tetragonal Sr3Ru2O7, under biaxial strain of -1% in the (110) plane; DFT (PBEsol); density of states within about 0.4 eV of the Fermi level 0.452 states/eV per atom; spin polarisation near the Fermi level -18.38 %; largest spin moment on one atom 1.039 μB; energy relative to the unstrained cell 1.796 meV/atom; mean in-plane stress, positive in tension -2.570 GPa
LaNi3PtAl6 in Amm2; r2SCAN-L; density of states within about 0.4 eV of the Fermi level 0.427 states/eV per atom
NbW2Mo3Co7 in No. 160; DFT (r2SCAN); density of states within about 0.4 eV of the Fermi level 1.062 states/eV per atom; spin polarisation near the Fermi level -22.40 %; largest spin moment on one atom 1.825 μB
V6MnCo in No. 38; HISS; density of states within about 0.4 eV of the Fermi level 0.684 states/eV per atom
Ge5S6 in No. 166; r2SCAN+rVV10 (remark: doubtful: it relaxed to a cell whose proportions differ from the given one's by over 8%); density of states within about 0.4 eV of the Fermi level 0.249 states/eV per atom
Cr4MgGa in P4/nmm; LDA+SOC (remark: not the ground state); density of states within about 0.4 eV of the Fermi level 1.056 states/eV per atom; largest spin moment on one atom 0.004 μB
ordered ZrSe0.5S0.5 in No. 164; SOGGA; density of states within about 0.4 eV of the Fermi level 0.417 states/eV per atom
Hf3V4N7 in C2/m; DFT (LDA); density of states within about 0.4 eV of the Fermi level 0.349 states/eV per atom
Re4CrSi3 in No. 140; DFT (PBEsol); density of states within about 0.4 eV of the Fermi level 0.785 states/eV per atom
Ti3RhCo4Ir4 in P2/m; DFT (PBEsol); density of states within about 0.4 eV of the Fermi level 1.031 states/eV per atom; spin polarisation near the Fermi level -1.91 %; largest spin moment on one atom 0.167 μB
SrCo2GeP in Cm; N12; density of states within about 0.4 eV of the Fermi level 0.688 states/eV per atom; spin polarisation near the Fermi level 11.38 %; largest spin moment on one atom 0.384 μB
MnIrZn4 in No. 12; DFT (LDA); density of states within about 0.4 eV of the Fermi level 0.385 states/eV per atom; largest spin moment on one atom 3.340 μB
Ni5In2 in No. 66, under biaxial strain of +3% in the (001) plane; r2SCAN+rVV10; density of states within about 0.4 eV of the Fermi level 1.000 states/eV per atom; energy relative to the unstrained cell 18.76 meV/atom; mean in-plane stress, positive in tension 7.431 GPa
MgHf2Ni9 in No. 123, under biaxial strain of +0.8% in the (001) plane; DFT (r2SCAN); density of states within about 0.4 eV of the Fermi level 0.585 states/eV per atom; spin polarisation near the Fermi level -38.45 %; largest spin moment on one atom 0.511 μB; mean in-plane stress, positive in tension 1.982 GPa
CrAu5 in C2/m, +2% uniaxial strain along [001], other dimensions held; DFT (PBEsol); density of states within about 0.4 eV of the Fermi level 0.441 states/eV per atom; largest spin moment on one atom 3.558 μB; uniaxial stress, positive in tension 4.184 GPa
CrRh2Pb in No. 139, under biaxial strain of -1% in the (001) plane; TM; density of states within about 0.4 eV of the Fermi level 0.533 states/eV per atom; largest spin moment on one atom 2.947 μB
Zr8C4S in P-4m2; DFT (PBEsol); density of states within about 0.4 eV of the Fermi level 0.500 states/eV per atom
Cu2NCl in No. 187; r2SCAN+D3(BJ); density of states within about 0.4 eV of the Fermi level 0.630 states/eV per atom; spin polarisation near the Fermi level -15.77 %; largest spin moment on one atom 0.584 μB
MoTa2SnSe8 in No. 10; DFT (r2SCAN); density of states within about 0.4 eV of the Fermi level 0.258 states/eV per atom
MnAlSn in P4/nmm, spins parallel; hybrid DFT (HSE06); density of states within about 0.4 eV of the Fermi level 0.320 states/eV per atom; spin polarisation near the Fermi level -35.69 %; largest spin moment on one atom 3.475 μB
Mg2ZnAl in No. 11, P21/m-type order, 100% pairs of dissimilar atoms; DFT (r2SCAN); density of states within about 0.4 eV of the Fermi level 0.305 states/eV per atom; energy relative to the Amm2 order 1.698 meV/atom
ScAuGa in No. 187; DFT (r2SCAN); density of states within about 0.4 eV of the Fermi level 0.412 states/eV per atom
Ta6Pt7 in No. 166; DFT (PBEsol); density of states within about 0.4 eV of the Fermi level 0.772 states/eV per atom; shear modulus (Hill average) 83.73 GPa; Young's modulus (Hill average) 227.6 GPa; elastic constant C11 481.1 GPa; elastic constant C12 192.7 GPa; elastic constant C13 149.6 GPa
Sn4NO in No. 109; vdW-DF2; density of states within about 0.4 eV of the Fermi level 0.447 states/eV per atom